Computed values

At the r2SCAN+U level, Cs2CuO2 [Immm, #71] shows a formation energy per atom of -1.1 eV per atom.
According to r2SCAN, Pt2B [Pnnm, #58] has a formation energy per atom of -0.3 eV per atom.
According to r2SCAN, SrLaGa3O7 [Cmm2, #35] has a formation energy per atom of -2.7 eV per atom.
According to r2SCAN+rVV10, CdZnInOF5 [Pca21, #29] has a formation energy per atom of -2.5 eV per atom.
According to HSE06, Y3O2NS [P63/mmc, #194] has a formation energy per atom of -2.8 eV per atom.
According to r2SCAN, CsCu3Se3 [Pm-3n, #223] has a formation energy per atom of -0.5 eV per atom.
According to HSE06, YCuTe2 [P3m1, #156] has a formation energy per atom of -1.1 eV per atom.
At the r2SCAN level, Co2Ti10N5I3 [P-4m2] shows a formation energy per atom of -1.2 eV per atom.
At the r2SCAN level, Cs2Rb4O [I4/mmm, #139] shows a formation energy per atom of -0.5 eV per atom.
According to r2SCAN, dolomite-type SrSn(BO3)2 [R-3, #148] has a formation energy per atom of -2.6 eV per atom.
At the r2SCAN level, Fe2Pt3 [Fdd2, #43] shows a formation energy per atom of -0.2 eV per atom.
At the r2SCAN level, CsGeBi [Pnma] shows a formation energy per atom of -0.3 eV per atom.
At the r2SCAN level, In3Se2S2 [Imma, #74] shows a formation energy per atom of -0.6 eV per atom.
According to r2SCAN, LiBe4 [I4/m, #87] has a formation energy per atom of 0.1 eV per atom.
According to r2SCAN, Nb5C4N [P-3m1] has a formation energy per atom of -0.8 eV per atom.
According to r2SCAN, BaIn4Se7 [Pc, #7] has a formation energy per atom of -1.0 eV per atom.
According to r2SCAN+U, potassium metavanadate (KVO3) [Pbcm, #57] has a formation energy per atom of -2.4 eV per atom. In experiments on it, the formation enthalpy is -1170 kJ/mol (orthorhombic).
At the r2SCAN+rVV10 level, ScSbSe3 [Pnma, #62] shows a formation energy per atom of -1.1 eV per atom.
According to PBE0, SrCa5O6 [C2/m] has a formation energy per atom of -3.0 eV per atom.
According to r2SCAN+U, rhodium oxyhydroxide (RhO(OH)) [Pnma, #62] (no spin) has a formation energy per atom of -1.1 eV per atom.
According to r2SCAN, Ir3Ge2 [Pnma, #62] has a formation energy per atom of -0.1 eV per atom.
According to r2SCAN, Li2Mg3SnB4 [P-3m1, #164] has a formation energy per atom of -0.2 eV per atom.
At the r2SCANh level, Ga4GeTe4 [Cc, #9] shows a formation energy per atom of -0.4 eV per atom.
At the r2SCAN+rVV10 level, AgCuZnAlSe4 [I-4] shows a formation energy per atom of -0.6 eV per atom.